HgGaAlSiAs4 (#82), wavelength: 940, thickness: 600, diameter: 5, bias: 1.2, gap: HSE06, bands: hse06 by AMSET (on HSE06's bands) → mobility of electrons in the photodiode 2214.4 cm²/(V s), mobility of holes in the photodiode 312.6 cm²/(V s)
In4GaN5 (010) surface (#33) by r2SCAN+rVV10 → surface energy 1.77 J/m2
Bi2MgO4 (#135) by DFT-HSE06 → calculated band gap 3.38 eV
Ag2ZnSiO4 (#20) by DFT-HSE06 → calculated band gap 2.35 eV